Simulation summary

Compound  Symmetry  System  experimental value  Functional  Remark  Surface energy per unit area [J m-2]
monoclinic ordered Ge0.5Si0.5O2(001) surface  P2_1/c  9.4-Å-thick slab  -  DFT-PBEsol  doubtful: it includes the strain energy of another functional's geometry  1.83
L11 NiCu(10-10) surface  -  5.0-Å-thick slab  -  MACE-MPA-0 (machine-learned potential)  -  1.91
rhombohedral HfZrCN(11-20) surface  R3m  8.1-Å-thick slab  -  DFT-PBEsol  -  3.33
hexagonal magnesium diboride(11-20) surface  -  4.6-Å-thick slab  -  DFT-PBEsol  doubtful: it includes the strain energy of another functional's geometry  2.71
titanium nitride(001) surface  -  16.8-Å-thick slab  -  DFT-PBEsol  -  1.46
gold(110) surface  -  7.2-Å-thick slab  Au (fcc, Fm-3m): mean surface energy 1.4 J/m²  PBEsol+D3(BJ)  doubtful: it includes the strain energy of another functional's geometry  2.49
monoclinic Pt-Ni-Cu compound Pt2Ni3Cu(001) surface  P2/m  6.2-Å-thick slab  -  DFT (LDA)  -  2.04
tetragonal Nb-Ru-Pt compound Nb2RuPt(110) surface  P4/mmm  8.1-Å-thick slab  -  DFT-PBEsol  -  2.64
Y2In  P63/mmc  (10-10) surface, 13.8 Å film  -  DFT-PBEsol  -  1.19
ZrTiNbN3  Imm2  (010) surface, 6.6 Å film  -  DFT-PBEsol  -  1.52
rhombohedral thallium arsenic selenide(11-20) surface  R3m  4.9-Å-thick slab  -  WC  doubtful: it includes the strain energy of another functional's geometry  0.27
beta-silicon nitride(0001) surface  -  4.4-Å-thick slab  Si3N4 (phase not stated): mean surface energy 1.8 J/m² (clean powder surface)  WC  doubtful: it includes the strain energy of another functional's geometry  3.00